Task: estimate the r²SCAN result for Mo2RhTi2 [I4/mmm].
Answer: Mo NQCC (absolute value) 2.05 MHz, highest NQR transition frequency for Mo 0.615 MHz, zz component of the Rh electric-field-gradient tensor in its principal axis system -6.51 ×10²¹ V/m² and Rh quadrupolar asymmetry parameter ηQ 0.00

Task: estimate the r²SCAN result for MgPd2Sc4Zn [R-3m].
Answer: Pd NQCC (absolute value) 9.33 MHz, highest NQR transition frequency for Pd 2.80 MHz, zz component of the Zn electric-field-gradient tensor in its principal axis system 1.80 ×10²¹ V/m², Zn quadrupolar asymmetry parameter ηQ 0.00, Zn NQCC (absolute value) 5.31 MHz and highest NQR transition frequency for Zn 1.59 MHz

Q: What does r²SCAN give for LuNiSi2 [Cmcm]?
A: The Ni NQCC (absolute value) is 1.14 MHz and the highest NQR transition frequency for Ni is 0.589 MHz.

Q: What does r²SCAN give for Al5Mg2Ta [I4/mmm]?
A: The Ta NQCC (absolute value) is 1136 MHz and the highest NQR transition frequency for Ta is 244 MHz.

Q: What does r²SCAN+rVV10 give for BaPtSrZn [R3m]?
A: The Sr NQCC (absolute value) is 4.91 MHz, the highest NQR transition frequency for Sr is 0.818 MHz, the zz component of the Zn electric-field-gradient tensor in its principal axis system is 9.10 ×10²¹ V/m², the Zn quadrupolar asymmetry parameter ηQ is 0.00, the Zn NQCC (absolute value) is 26.8 MHz and the highest NQR transition frequency for Zn is 8.05 MHz.

Task: estimate the r²SCAN result for LaCuAsF [P4/nmm].
Answer: Cu NQCC (absolute value) 1.39 MHz, highest NQR transition frequency for Cu 0.693 MHz, zz component of the As electric-field-gradient tensor in its principal axis system 2.39 ×10²¹ V/m², As quadrupolar asymmetry parameter ηQ 0.00, As NQCC (absolute value) 18.0 MHz and highest NQR transition frequency for As 8.98 MHz

Q: What does r²SCAN give for Al4La2MgPd3 [P-4m2]?
A: The Mg NQCC (absolute value) is 3.82 MHz and the highest NQR transition frequency for Mg is 1.15 MHz.

Q: What does r²SCAN give for MgZrIrPt [I-4m2]?
A: The Zr NQCC (absolute value) is 8.52 MHz and the highest NQR transition frequency for Zr is 2.56 MHz.

Q: What does r²SCAN give for 2H-copper scandium oxide [P63/mmc]?
A: The Sc NQCC (absolute value) is 20.3 MHz, the highest NQR transition frequency for Sc is 4.35 MHz, the zz component of the O electric-field-gradient tensor in its principal axis system is 4.17 ×10²¹ V/m², the O quadrupolar asymmetry parameter ηQ is 0.00, the O NQCC (absolute value) is 2.58 MHz and the highest NQR transition frequency for O is 0.775 MHz.

Task: estimate the r²SCAN result for BaCs3F9Mg2 [P-3m1].
Answer: Mg NQCC (absolute value) 0.863 MHz and highest NQR transition frequency for Mg 0.259 MHz

Q: What does r²SCAN give for Ag2BaMgZn2 [P-3m1]?
A: The Zn NQCC (absolute value) is 12.7 MHz and the highest NQR transition frequency for Zn is 3.82 MHz.

Task: estimate the r²SCAN+rVV10 result for C14H14Cu2I2N4 [C2/c].
Answer: I NQCC (absolute value) 594 MHz and highest NQR transition frequency for I 173 MHz

Q: What does r²SCAN give for As3LiO12Zr2 [R-3c]?
A: The Zr NQCC (absolute value) is 3.67 MHz, the highest NQR transition frequency for Zr is 1.10 MHz, the zz component of the As electric-field-gradient tensor in its principal axis system is 2.45 ×10²¹ V/m², the As quadrupolar asymmetry parameter ηQ is 0.01, the As NQCC (absolute value) is 18.5 MHz and the highest NQR transition frequency for As is 9.23 MHz.

Q: What does r²SCAN+rVV10 give for RbTaH2Cl8 [P-1]?
A: The Ta NQCC (absolute value) is 245 MHz, the highest NQR transition frequency for Ta is 47.6 MHz, the zz component of the H electric-field-gradient tensor in its principal axis system is 2.17 ×10²¹ V/m², the H quadrupolar asymmetry parameter ηQ is 0.01, the H NQCC (absolute value) is 0.150 MHz and the highest NQR transition frequency for H is 0.113 MHz.

Task: estimate the r²SCAN result for O6PtPuSr [P-31c].
Answer: O NQCC (absolute value) 6.67 MHz and highest NQR transition frequency for O 1.88 MHz

Q: What does r²SCAN+U+rVV10 give for Br6K2Mn [P21/c]?
A: The Mn NQCC (absolute value) is 1.84 MHz and the highest NQR transition frequency for Mn is 0.550 MHz.

Task: estimate the r²SCAN result for AlLa2Sn8 [P4/mmm].
Answer: Al NQCC (absolute value) 1.81 MHz and highest NQR transition frequency for Al 0.542 MHz

Task: estimate the r²SCAN result for ScPd6Ge [Amm2].
Answer: Ge NQCC (absolute value) 19.2 MHz and highest NQR transition frequency for Ge 3.11 MHz

Task: estimate the r²SCAN+rVV10 result for Cs2NaSe4V [P21/m].
Answer: V NQCC (absolute value) 0.853 MHz and highest NQR transition frequency for V 0.170 MHz

Q: What does r²SCAN give for BrEu2H3 [P-3m1]?
A: The Br NQCC (absolute value) is 25.8 MHz and the highest NQR transition frequency for Br is 12.9 MHz.

Task: estimate the r²SCAN result for orthorhombic MnCoSi [Pnma].
Answer: Co NQCC (absolute value) 23.2 MHz, highest NQR transition frequency for Co 4.94 MHz, zz component of the Si electric-field-gradient tensor in its principal axis system 2.42 ×10²¹ V/m² and Si quadrupolar asymmetry parameter ηQ 0.19

Q: What does r²SCAN give for AlLa3S7Zn [P63]?
A: The Zn NQCC (absolute value) is 47.6 MHz, the highest NQR transition frequency for Zn is 14.3 MHz, the zz component of the Al electric-field-gradient tensor in its principal axis system is -0.41 ×10²¹ V/m², the Al quadrupolar asymmetry parameter ηQ is 0.00, the Al NQCC (absolute value) is 1.44 MHz and the highest NQR transition frequency for Al is 0.432 MHz.

Q: What does r²SCAN+rVV10 give for Fr3HI2 [P-3m1]?
A: The I NQCC (absolute value) is 58.9 MHz and the highest NQR transition frequency for I is 17.7 MHz.

Task: estimate the r²SCAN+rVV10 result for C16H16N2O4Zn [P2/c].
Answer: Zn NQCC (absolute value) 7.82 MHz and highest NQR transition frequency for Zn 2.33 MHz

Task: estimate the r²SCAN+U result for FHOV [P212121].
Answer: O NQCC (absolute value) 6.27 MHz, highest NQR transition frequency for O 1.86 MHz, zz component of the H electric-field-gradient tensor in its principal axis system 3.92 ×10²¹ V/m², H quadrupolar asymmetry parameter ηQ 0.03, H NQCC (absolute value) 0.271 MHz and highest NQR transition frequency for H 0.206 MHz

Q: What does r²SCAN give for LaZn2Ge2 [I4/mmm]?
A: The Zn NQCC (absolute value) is 3.96 MHz, the highest NQR transition frequency for Zn is 1.19 MHz, the zz component of the Ge electric-field-gradient tensor in its principal axis system is 10.2 ×10²¹ V/m², the Ge quadrupolar asymmetry parameter ηQ is 0.00, the Ge NQCC (absolute value) is 48.5 MHz and the highest NQR transition frequency for Ge is 8.08 MHz.

Q: What does r²SCAN give for CoGe3Zr [Cmmm]?
A: The Co NQCC (absolute value) is 24.7 MHz and the highest NQR transition frequency for Co is 5.16 MHz.

Q: What does r²SCAN give for GaLa3Zn2 [Cmmm]?
A: The Ga NQCC (absolute value) is 6.63 MHz and the highest NQR transition frequency for Ga is 3.52 MHz.

Task: estimate the r²SCAN+rVV10 result for C7H7CuNO6 [C2/c].
Answer: Cu NQCC (absolute value) 95.0 MHz and highest NQR transition frequency for Cu 52.0 MHz

Task: estimate the r²SCAN result for Pt6SbTi [P4/mmm].
Answer: Sb NQCC (absolute value) 38.7 MHz and highest NQR transition frequency for Sb 11.6 MHz

Q: What does r²SCAN+U give for AgCdMnCl6 [P-31c]?
A: The Mn NQCC (absolute value) is 1.13 MHz, the highest NQR transition frequency for Mn is 0.339 MHz, the zz component of the Cl electric-field-gradient tensor in its principal axis system is -12.9 ×10²¹ V/m², the Cl quadrupolar asymmetry parameter ηQ is 0.78, the Cl NQCC (absolute value) is 25.5 MHz and the highest NQR transition frequency for Cl is 14.0 MHz.

Q: What does r²SCAN give for BaCaCuGe3 [Fmmm]?
A: The Ca NQCC (absolute value) is 0.260 MHz, the highest NQR transition frequency for Ca is 0.055 MHz, the zz component of the Cu electric-field-gradient tensor in its principal axis system is 4.44 ×10²¹ V/m², the Cu quadrupolar asymmetry parameter ηQ is 0.04, the Cu NQCC (absolute value) is 23.6 MHz and the highest NQR transition frequency for Cu is 11.8 MHz.